Calculated properties

At the r²SCAN+rVV10 level, SiMe3Cl adsorbed on bare NiSi(010), in the setting Pnma, whose b is the shortest axis (coverage 0.89 per nm², intact) (remark: the thin slab distorts; the surface is metastable, as it has a lower form; at best metastable, as a reacted form is lower in r2SCAN+rVV10) shows a shortest bond from adsorbate Cl to surface Ni of 2.44 Å and a largest change in Si-Cl bond length on adsorption of 0.050 Å.